Simulation summary

Q: What does harmonic transition-state theory on optB88-vdW//rev-vdW-DF2 give for dissociation of adsorbed cyclo[CH2CH2CH2CH2CH] into cyclo[CH2CH2CH2CHCH]* and H* on Rh(100) (remark: the same calculation in rev-vdW-DF2 missed its lab check on barriers)?
A: The log10 of the forward rate constant in s⁻¹ (200 °C) is 10.6, the log10 of the forward rate constant in s⁻¹ (300 °C) is 10.9, the log10 of the forward rate constant in s⁻¹ (400 °C) is 11.2 and the log10 of the backward rate constant in s⁻¹ (300 °C, per site at unit coverages) is 6.8.

Task: estimate the harmonic transition-state theory on RPBE//rev-vdW-DF2 result for the reaction SiBr2Cl* → SiBr2* + Cl* on Mo/Si-terminated tetragonal MoSi2(110) (remark: the saddle has no imaginary mode on a rigid slab).
Answer: log10 of the forward rate constant in s⁻¹ (200 °C) 9.6, log10 of the forward rate constant in s⁻¹ (300 °C) 10.1, log10 of the forward rate constant in s⁻¹ (400 °C) 10.5 and log10 of the backward rate constant in s⁻¹ (300 °C, per site at unit coverages) 8.3

Q: What does harmonic transition-state theory on optB88-vdW//rev-vdW-DF2 give for the reaction Al(CH3)2(Cp)* → Al(CH3)(Cp)* + CH3* on Al-terminated RuAl(100) (remark: the same calculation in rev-vdW-DF2 missed its lab check on barriers; an adsorbate's ring lies on the surface, and has nearly left its metal)?
A: The log10 of the forward rate constant in s⁻¹ (200 °C) is 4.9, the log10 of the forward rate constant in s⁻¹ (300 °C) is 6.3 and the log10 of the forward rate constant in s⁻¹ (400 °C) is 7.3.

Task: estimate the harmonic transition-state theory on optB88-vdW//rev-vdW-DF2 result for breakdown of Pt(CH3)(CO)2 already adsorbed on platinum (111) into Pt(CO)2* and CH3* (remark: the same calculation in rev-vdW-DF2 missed its lab check on barriers; a ligand is bound by another atom than usual; the barrier may be too low, as DFT didn't follow the whole path; an earlier saddle may be higher).
Answer: log10 of the forward rate constant in s⁻¹ (200 °C) 8.6, log10 of the forward rate constant in s⁻¹ (300 °C) 9.4 and log10 of the forward rate constant in s⁻¹ (400 °C) 10.0

Q: What does harmonic transition-state theory on r2SCAN+rVV10//rev-vdW-DF2 give for the surface reaction CH3CH(CH3)OH* → CH3CH(CH2)OH* + H* on the (111) face of iridium at an initial methylcyclopentadienyl (MeCp) coverage of 1.9 nm⁻² (supercell area of 1.61 nm²) (remark: the same calculation in rev-vdW-DF2 missed its lab check on clean surfaces' barriers; may be too fast, as any rise to the separated fragments isn't counted)?
A: The log10 of the forward rate constant in s⁻¹ (200 °C) is 6.3, the log10 of the forward rate constant in s⁻¹ (300 °C) is 7.3 and the log10 of the forward rate constant in s⁻¹ (400 °C) is 7.9.

Q: What does harmonic transition-state theory on r2SCAN+rVV10//rev-vdW-DF2 give for the surface reaction CH3CH(CH2)CH3* → CH3C(CH2)CH3* + H* over η2-CuAl(001) (Al/Cu termination, b < c < a setting) (remark: the same calculation in rev-vdW-DF2 missed its lab check on barriers; the barrier may be too low, as DFT didn't follow the whole path)?
A: The log10 of the forward rate constant in s⁻¹ (200 °C) is 3.2, the log10 of the forward rate constant in s⁻¹ (300 °C) is 5.0, the log10 of the forward rate constant in s⁻¹ (400 °C) is 6.2 and the log10 of the backward rate constant in s⁻¹ (300 °C, per site at unit coverages) is 8.0.

Q: What does harmonic transition-state theory on rev-vdW-DF2 give for SiH2I2* → SiHI2* + H* on Si-terminated NbSi2(10-12) with 13.7 Si/nm² preadsorbed (supercell area of 1.53 nm²) (remark: this method missed its lab check on clean surfaces' barriers; the layer has a lower arrangement that the search missed)?
A: The log10 of the forward rate constant in s⁻¹ (200 °C) is 7.6, the log10 of the forward rate constant in s⁻¹ (300 °C) is 8.4, the log10 of the forward rate constant in s⁻¹ (400 °C) is 9.0, the log10 of the backward rate constant in s⁻¹ (300 °C, per site at unit coverages) is 0.6 and the log10 of the reaction probability per collision from the gas (300 °C) is -3.0.

Task: estimate the harmonic transition-state theory on r2SCAN+rVV10//rev-vdW-DF2 result for CCHCHCHC* → CCHCHCC* + H* on the Al-terminated D0₂₃ ZrAl3(110) surface (remark: the same calculation in rev-vdW-DF2 missed its lab check on barriers).
Answer: log10 of the forward rate constant in s⁻¹ (200 °C) 2.4, log10 of the forward rate constant in s⁻¹ (300 °C) 4.3, log10 of the forward rate constant in s⁻¹ (400 °C) 5.6 and log10 of the backward rate constant in s⁻¹ (300 °C, per site at unit coverages) 4.3

Q: What does harmonic transition-state theory on rev-vdW-DF2 give for CH2CCHCCH* → CH2CCHCC* + H* on the Al-terminated NiAl(100) surface (remark: this method missed its lab check on barriers)?
A: The log10 of the forward rate constant in s⁻¹ (200 °C) is 0.6, the log10 of the forward rate constant in s⁻¹ (300 °C) is 2.9, the log10 of the forward rate constant in s⁻¹ (400 °C) is 4.5, the log10 of the backward rate constant in s⁻¹ (300 °C, per site at unit coverages) is 5.5 and the log10 of the reaction probability per collision from the gas (300 °C) is 0.0.

Q: What does harmonic transition-state theory on RPBE//rev-vdW-DF2 give for the reaction Si3H8* → SiH3SiH2* + SiH3* on Co/Si-terminated CoSi(100) precovered with 3.2 Me-amd per nm² (1.56 nm² cell, Me-amd: N,N'-dimethylacetamidinate) (remark: it may split as it lands; the layer has a lower arrangement that the search missed; the barrier may be far too high, as the path may not begin at the reactant's lowest pose; the barrier may be too low, as DFT didn't follow the whole path; the reactant is unbound in this method, so this means little)?
A: The log10 of the forward rate constant in s⁻¹ (200 °C) is -25.0, the log10 of the forward rate constant in s⁻¹ (300 °C) is -18.9 and the log10 of the forward rate constant in s⁻¹ (400 °C) is -14.5.

Q: What does harmonic transition-state theory on RPBE//rev-vdW-DF2 give for the reaction Si2H6* → 2 SiH3* on Ni-terminated δ-Ni2Si(100) (axes b < a < c) precovered with 2.9 PF3 per nm² (supercell area of 1.05 nm²) (remark: the layer rearranges into a higher form than its reference, and a lower one may exist; it may split as it lands; the barrier may be too high, as the path starts above the reactants' lowest state; the saddle has no imaginary mode on a rigid slab; the barrier may be too low, as DFT didn't follow the whole path; an earlier saddle may be higher)?
A: The log10 of the forward rate constant in s⁻¹ (200 °C) is 1.9, the log10 of the forward rate constant in s⁻¹ (300 °C) is 3.8 and the log10 of the forward rate constant in s⁻¹ (400 °C) is 5.2.

Task: estimate the harmonic transition-state theory on r2SCAN+rVV10//rev-vdW-DF2 result for the reaction Ti(N(CH3)2)2Cl2* → Ti(N(CH3)2)Cl2* + N(CH3)2* on Si-terminated C54-TiSi2(111) precovered with 3.7 N(CH3)2 per nm² (1.36 nm² cell) (remark: the same calculation in rev-vdW-DF2 missed its lab check on clean surfaces' barriers; the barrier may be too high, as the path starts above the reactants' lowest state; the layer rearranges into a higher form than its reference, and a lower one may exist; may be too fast, as any rise to the separated fragments isn't counted).
Answer: log10 of the forward rate constant in s⁻¹ (200 °C) -16.6, log10 of the forward rate constant in s⁻¹ (300 °C) -12.1, log10 of the forward rate constant in s⁻¹ (400 °C) -9.0 and log10 of the reaction probability per collision from the gas (300 °C, if the layer doesn't block it) -25.4

Q: What does harmonic transition-state theory on rev-vdW-DF2 give for SiHCl3* dissociation to SiCl3* + H* on the (111) face of Si-terminated NiSi2 carrying 7.8 CO per nm² (supercell area of 1.15 nm²) (remark: this method missed its lab check on clean surfaces' barriers; the surface itself rearranges; the layer rearranges into a lower form than its reference; the layer has a lower arrangement that the search missed; counts from the reactant's rearranged layer; the top may be too high, as its layer is in a higher form than the reactant's; the layer is metastable; only an estimate, as no saddle converged; may be too fast, as any rise to the separated fragments isn't counted)?
A: The log10 of the forward rate constant in s⁻¹ (200 °C) is -6.2, the log10 of the forward rate constant in s⁻¹ (300 °C) is -3.1 and the log10 of the forward rate constant in s⁻¹ (400 °C) is -0.9.

Q: What does harmonic transition-state theory on optB88-vdW//rev-vdW-DF2 give for the reaction AlH3(N(CH3)3)* → AlH2(N(CH3)3)* + H* on Ru(0001) precovered with 3.1 Me-amd per nm² (1.59 nm² cell, Me-amd: N,N'-dimethylacetamidinate) (remark: the same calculation in rev-vdW-DF2 missed its lab check on clean surfaces' barriers; may be too fast, as any rise to the separated fragments isn't counted)?
A: The log10 of the forward rate constant in s⁻¹ (200 °C) is 11.9, the log10 of the forward rate constant in s⁻¹ (300 °C) is 12.2, the log10 of the forward rate constant in s⁻¹ (400 °C) is 12.4 and the log10 of the reaction probability per collision from the gas (300 °C, if the layer doesn't block it) is 0.0.

Task: estimate the harmonic transition-state theory on RPBE//rev-vdW-DF2 result for the AlI* → Al* + I* step on Al/Rh-terminated RhAl(110) carrying a preadsorbed oxygen density of 8.9 per nm² (supercell area of 1.01 nm²) (remark: the surface itself rearranges; may include a further rebuilding of the surface).
Answer: log10 of the forward rate constant in s⁻¹ (200 °C) 0.2, log10 of the forward rate constant in s⁻¹ (300 °C) 2.3, log10 of the forward rate constant in s⁻¹ (400 °C) 3.8 and log10 of the backward rate constant in s⁻¹ (300 °C, per site at unit coverages) 5.8

Task: estimate the harmonic transition-state theory on optB88-vdW//rev-vdW-DF2 result for the reaction Cu(P(CH3)3)(acac)* → Cu(P(CH3)3)* + acac* on Al-terminated θ-CuAl2(001) precovered with 10.9 Al per nm² (1.83 nm² cell, acac: acetylacetonate) (remark: the same calculation in rev-vdW-DF2 missed its lab check on clean surfaces' barriers; the surface itself rearranges; an adsorbed state may be short-lived; it may split as it lands; the saddle has no imaginary mode on a rigid slab; an earlier saddle may be higher).
Answer: log10 of the forward rate constant in s⁻¹ (200 °C) 13.0, log10 of the forward rate constant in s⁻¹ (300 °C) 12.9 and log10 of the forward rate constant in s⁻¹ (400 °C) 12.8

Q: What does harmonic transition-state theory on rev-vdW-DF2 give for the reaction N2* → 2 N* on Si-terminated tetragonal WSi2(112) precovered with 14.5 Si per nm² (1.24 nm² cell) (remark: this method missed its lab check on clean surfaces' barriers; the surface itself rearranges; the layer rearranges into a lower form than its reference; an adsorbed state may be short-lived; the barrier may be far too high, as the path may not begin at the reactant's lowest pose; the search may have missed a lower arrangement of the layer)?
A: The log10 of the forward rate constant in s⁻¹ (200 °C) is -1.1, the log10 of the forward rate constant in s⁻¹ (300 °C) is 0.6 and the log10 of the forward rate constant in s⁻¹ (400 °C) is 1.8.

Task: estimate the harmonic transition-state theory on rev-vdW-DF2 result for Mo(C₆H₆)(CO)₃* dissociation into Mo(CO)₃* and C₆H₆* on H-precovered Mo(110) (11.4 H/nm²) (lateral cell area: 1.75 nm²) (remark: this method missed its lab check on clean surfaces' barriers; the surface itself rearranges; only an estimate, as no saddle converged; may be too fast, as any rise to the separated fragments isn't counted).
Answer: log10 of the forward rate constant in s⁻¹ (200 °C) -32.7, log10 of the forward rate constant in s⁻¹ (300 °C) -24.6, log10 of the forward rate constant in s⁻¹ (400 °C) -18.9 and log10 of the reaction probability per collision from the gas (300 °C, if the layer doesn't block it) -5.4

Task: estimate the harmonic transition-state theory on optB88-vdW//rev-vdW-DF2 result for the reaction TaH(NH3)Cp2* → TaH(NH2)Cp2* + H* on N-terminated ε-TaN(10-11) (remark: the same calculation in rev-vdW-DF2 missed its lab check on barriers; an adsorbate's ring lies on the surface, and has nearly left its metal).
Answer: log10 of the forward rate constant in s⁻¹ (200 °C) 7.8, log10 of the forward rate constant in s⁻¹ (300 °C) 8.6, log10 of the forward rate constant in s⁻¹ (400 °C) 9.2 and log10 of the backward rate constant in s⁻¹ (300 °C, per site at unit coverages) -5.4

Task: estimate the harmonic transition-state theory on r2SCAN+rVV10//rev-vdW-DF2 result for the reaction SiI2OCH3* → SiIOCH3* + I* on Si-terminated HfSi(210) (axes b < c < a) (remark: the same calculation in rev-vdW-DF2 missed its lab check on barriers).
Answer: log10 of the forward rate constant in s⁻¹ (200 °C) 12.1, log10 of the forward rate constant in s⁻¹ (300 °C) 12.4, log10 of the forward rate constant in s⁻¹ (400 °C) 12.5 and log10 of the backward rate constant in s⁻¹ (300 °C, per site at unit coverages) 10.0

Q: What does harmonic transition-state theory on optB88-vdW//rev-vdW-DF2 give for Si3H8* dissociation to SiH3SiHSiH3* + H* on the (110) face of Si-terminated Mo3Si carrying 3.0 CO per nm² (supercell area of 1.35 nm²) (remark: the same calculation in rev-vdW-DF2 missed its lab check on clean surfaces' barriers; it may split as it lands)?
A: The log10 of the forward rate constant in s⁻¹ (200 °C) is 7.8, the log10 of the forward rate constant in s⁻¹ (300 °C) is 8.7 and the log10 of the forward rate constant in s⁻¹ (400 °C) is 9.4.

Task: estimate the harmonic transition-state theory on r2SCAN+rVV10//rev-vdW-DF2 result for the reaction SiBrCl* → SiBr* + Cl* on Sc/Si-terminated ScSi(010) (axes c < a < b) (remark: the same calculation in rev-vdW-DF2 missed its lab check on barriers; the barrier may be far too high, as the path may not begin at the reactant's lowest pose; the saddle is mainly another motion than the bond's breaking).
Answer: log10 of the forward rate constant in s⁻¹ (200 °C) 6.3, log10 of the forward rate constant in s⁻¹ (300 °C) 7.4 and log10 of the forward rate constant in s⁻¹ (400 °C) 8.1

Task: estimate the harmonic transition-state theory on optB88-vdW//rev-vdW-DF2 result for the reaction AlH3(N(CH3)3)* → AlH2(N(CH3)3)* + H* on Al/Co-terminated CoAl(110) precovered with 3.3 PF3 per nm² (supercell area of 0.91 nm²) (remark: the same calculation in rev-vdW-DF2 missed its lab check on clean surfaces' barriers; may be too fast, as any rise to the separated fragments isn't counted).
Answer: log10 of the forward rate constant in s⁻¹ (200 °C) 12.9, log10 of the forward rate constant in s⁻¹ (300 °C) 13.0, log10 of the forward rate constant in s⁻¹ (400 °C) 13.0 and log10 of the reaction probability per collision from the gas (300 °C, if the layer doesn't block it) 0.0

Q: What does harmonic transition-state theory on r2SCAN+rVV10//rev-vdW-DF2 give for the elementary step C2H4_ad → 2 CH2_ad on Al-terminated Ni2Al3(10-11) (remark: the same calculation in rev-vdW-DF2 missed its lab check on barriers)?
A: The log10 of the forward rate constant in s⁻¹ (200 °C) is -5.0, the log10 of the forward rate constant in s⁻¹ (300 °C) is -1.8, the log10 of the forward rate constant in s⁻¹ (400 °C) is 0.4, the log10 of the backward rate constant in s⁻¹ (300 °C, per site at unit coverages) is -4.6 and the log10 of the reaction probability per collision from the gas (300 °C) is -3.2.